Calculated properties

PBEsol predicts that the H adatom on the (110) surface of W (Im-3m) (stepped (5 4 -1) surface without reconstruction, 11.6 Å terraces, step edges parallel to [1-11], one H for every 8.2 Å of step, at the terrace center and 3-fold coordinated by terrace W) (remark: converged only to about 0.04 eV) has a work function minus that of the bare surface of -0.03 eV.
PBEsol predicts that the solute Mn on the (0001) surface of Ru (P63/mmc) (unreconstructed, with the B step (close-packed, with a triangular microfacet), on the vicinal (01-19) surface with terraces 10.5 Å wide on average, between A and B steps in turn, one Mn per 8.1 Å of step, with Mn in place of a step-edge Ru atom) (remark: converged only to about 0.04 eV) has a work function minus that of the bare surface of -0.02 eV.